## Hf3TaCN3 (space group Pmmm)
PBEsol results
average DOS within approximately ±0.2 eV of the Fermi level: 0.306 states/eV per atom
VRH shear modulus G: 176.3 GPa
VRH-averaged elastic modulus E: 440.3 GPa
Poisson's ratio from the Hill-averaged bulk and shear moduli: 0.249
polycrystalline longitudinal sound velocity: 6.116 km s⁻¹
isotropic aggregate VS: 3.537 km s⁻¹

## Ru3 Ti1 (space group Pm-3m), at the lattice parameters of TiCo₃
r2SCAN results
average DOS within approximately ±0.2 eV of the Fermi level: 0.776 states/eV per atom
average vF: 6.136 10⁵ m/s

## Fe2CoGe (space group P4/mmm), -0.5% biaxial strain in the (100) plane
HSE06 results
average DOS within approximately ±0.2 eV of the Fermi level: 0.266 states/eV per atom
spin polarization P close to the Fermi level: -13.20 %
maximum spin magnetic moment on a single atom: 3.213 μ_B
energy relative to the unstrained structure: 0.347 meV per atom
direction-averaged in-plane stress σip (positive for tension): -0.964 GPa

## L12 Ni₃Sn
r2SCAN results
average DOS within approximately ±0.2 eV of the Fermi level: 0.665 states/eV per atom
average vF: 1.503 10⁵ m/s

## CuNb2Sb3 (space group P-4m2), -1.5% uniaxial strain along [001]
PBEsol results
average DOS within approximately ±0.2 eV of the Fermi level: 0.543 states/eV per atom
energy relative to the unstrained structure: 2.538 meV per atom
uniaxial stress σ (positive in tension): -2.948 GPa

## Mn2 Ni1 Sn1 (space group F-43m)
PBEsol results
remark: not the ground state; doubtful: the cells may be in different spin or electronic states, so their differences needn't come from the stated change
average DOS within approximately ±0.2 eV of the Fermi level: 0.910 states/eV per atom

## Hf1 In1 Ir1 Pd1 (space group F-43m)
rMS-RPBEl results
average DOS within approximately ±0.2 eV of the Fermi level: 0.554 states/eV per atom
average vF: 4.999 10⁵ m/s

## Ga1 N1 P1 Sb1 (space group P3m1)
r2SCAN-L results
average DOS within approximately ±0.2 eV of the Fermi level: 0.347 states/eV per atom

## Al3 Cu2 Ta1 (space group P4/mmm), at the lattice parameters of TaCu₂Zn₃
MS2 results
average DOS within approximately ±0.2 eV of the Fermi level: 0.346 states/eV per atom

## Bi1 P1 Sc2 (space group P6₃/mmc), under an applied pressure of 1.5 GPa
HSE06 results
average DOS within approximately ±0.2 eV of the Fermi level: 0.280 states/eV per atom

## Cu3 Mo1 (space group Pmmn), at the lattice parameters of MoNi₃
AM05 results
average DOS within approximately ±0.2 eV of the Fermi level: 0.842 states/eV per atom

## Ag1 Li1 Pd2 Ti2 (space group Amm2)
PBEsol results
average DOS within approximately ±0.2 eV of the Fermi level: 0.729 states/eV per atom

## Hf3 S1 Se4 Te1 (space group P3m1), ε = +1% along [11-20], all other strain components zero
vdW-DF3-opt1 results
average DOS within approximately ±0.2 eV of the Fermi level: 0.190 states/eV per atom

## TiNbAl2 (space group Fm-3m)
SCAN results
remark: doubtful
average DOS within approximately ±0.2 eV of the Fermi level: 0.814 states/eV per atom

## Al1 In4 N1 Sb4 (space group R3m)
PBEsol results
average DOS within approximately ±0.2 eV of the Fermi level: 0.177 states/eV per atom

## C3 Hf2 Nb1 (space group P-3m1)
HSE06 results
average DOS within approximately ±0.2 eV of the Fermi level: 0.202 states/eV per atom
VRH shear modulus G: 219.0 GPa
VRH-averaged elastic modulus E: 519.4 GPa
elastic stiffness coefficient c11: 562.8 GPa
elastic stiffness coefficient c12: 126.9 GPa
elastic stiffness coefficient c13: 137.7 GPa